Simulation summary

Crystal; Space group; System; Method; Remark; Result
(112̄0) CdAl₄As₄S surface; R3m; top layer CdAl₄As₄S, then CdAl₄As₄S; r²SCAN; -; surface energy 0.8 J/m²
(121) Sr₃MgGe₂ surface; Ibam; top layer Sr, then Sr, from the bulk band edges; r²SCAN; -; electron affinity 1.4 eV
(001) wolframite-type MgMoO₄ surface; -; top layer O, then O and MgMo, from the bulk band edges; HSE; -; electron affinity 5.0 eV
NiScON; P4/mmm; (001) surface, ending in ScN over NiO and, on the other side, ending in NiO over ScN; r²SCAN; -; "mean surface energy 1.44 J/m²; filled surface states above valence top 0.17 eV; empty surface states below conduction bottom 0.11 eV; mean tensile surface stress averaged over directions 3.5 N/m"
LuPt₂Si; Pnma; isolated Sb impurity; r²SCAN; it replaces Si; "heat of solution at saturation 1.31 eV; change of volume 12.1 Å³ per solute atom"
ZnSO₄; Pnma; point defect Li_Zn; r²SCAN with HSE06 band edges; "further charges may be stable; By its imaginary polar vibration the perfect crystal would distort at 0 K, and these numbers are for the undistorted form"; "unpaired electrons (charge 0) 1; unpaired electrons (charge -1) 0.00"
(112̄3) Li₇NbO₆ surface; R3; top layer Li, then Li and Li, from the bulk band edges; HSE; -; electron affinity 0.2 eV
ZnGa2Se4; P-42m; Se on Zn's site; r²SCAN with HSE06 band edges; -; "transition level above valence band (-1/-2) 1.91 eV; transition level below conduction band (-1/-2) 0.26 eV"
(010) SrAg₂TiS₄ surface; I222; top layer 2 S, then SrAg₂Ti, from the bulk band edges; r²SCAN; -; electron affinity 4.7 eV
Cr₀.₂₅Mn₀.₇₅As; P6₃/mmc; random-alloy phase; r²SCAN; -; "mixing energy 0.3 meV/atom; interaction parameter 0.003 eV per shared site; net spin moment 1.78 μB/atom; density 6.17 g/cm³; volume above Vegard's law 1.1 %"
BaAsSe₃; P2₁/c; point defect V_As, growth conditions giving the lowest defect formation energy; r²SCAN+rVV10 with HSE06 band edges; further charges may be stable; "formation energy with Fermi level at valence band top (charge +3) 0.17 eV; formation energy with Fermi level at valence band top (charge +1) -0.13 eV; formation energy with Fermi level at valence band top (charge 0) 1.31 eV; formation energy with Fermi level at valence band top (charge -1) 2.70 eV"
(111) Cs₂HfI₆ surface; Fm3̄m; top layer CsI₃, then Hf, from the bulk band edges; r²SCAN+rVV10; -; ionization energy 5.8 eV
(101̄1) Ba₄HfRu₃O₁₂ surface; R3̄m; top layer Hf, then Ba, from the bulk band edges; HSE; -; electron affinity 3.4 eV
In₂V₂O₇; Cm; -; r²SCAN+U; -; computed band gap 0.6 eV
Ag₂BeSnS₄; I4̄; point defect Be_Sn; DD-RSH-CAM; further charges may be stable; "transition level above valence band (0/-1) 0.68 eV; transition level below conduction band (0/-1) 1.84 eV; transition level above valence band (-1/-2) 1.01 eV; transition level below conduction band (-1/-2) 1.51 eV"
(110) rock-salt SnSb surface; Fm3̄m; top layer a half-occupied layer of SnSb, then SnSb; r²SCAN+rVV10; -; "outer atoms move out from slab middle (Sn) -0.31 Å; outer atoms move out from slab middle (Sb) 0.07 Å"
Sr2ZnN2; I4/mmm; Zn on N's site; r²SCAN with HSE06 band edges; -; "unpaired electrons (charge +1) 0.00; unpaired electrons (charge 0) 1; unpaired electrons (charge -1) 2"
zinc-blende ZnTe; -; Kᵢ migration, singly positive; RPA+ on r²SCAN's orbitals; "The lowest form's or the saddle's largest moves, in the smaller cell and then in HSE06, add up to over 0.8 Å, so HSE06's value is less sure; this method missed its lab check"; migration barrier (in all three dimensions) 1.09 eV
half-Heusler NiZnSb; -; isolated Sc impurity; r²SCAN; "it replaces Zn; with a chemical potential of -0.22 eV for the replaced atom"; heat of solution from its element -1.89 eV
monoclinic ZrO₂; P2₁/c; Sr_Zr-Al_Zr associate; r²SCAN; -; metastable transition level above valence band (-2/-3) 1.23 eV
La₂O₂Te; I4/mmm; point defect O_Te, growth conditions giving the lowest defect formation energy; r²SCAN with HSE06 band edges; -; "formation energy with Fermi level at valence band top (charge +2) 0.64 eV; formation energy with Fermi level at valence band top (charge 0) 1.82 eV; formation energy with Fermi level at valence band top (charge -1) 4.30 eV; formation energy with Fermi level at valence band top (charge -2) 7.23 eV"
HfO2; -; Ta migration by the vacancy mechanism, monoclinic, on Hf's site, paired with a vacancy of Hf, charge -3; r²SCAN; this method missed its lab check; migration barrier (along [0 0 1]) 3.43 eV
(100) KY(SeO₃)₂ surface; Pnma; top layer Se, then O, 2 O and Y, from the bulk band edges; r²SCAN; -; ionization energy 6.4 eV
(110) Ni₃VTe₂Se₂ surface; Cmm2; top layer a half-occupied layer of Ni, then Te; r²SCAN; -; surface energy 0.2 J/m²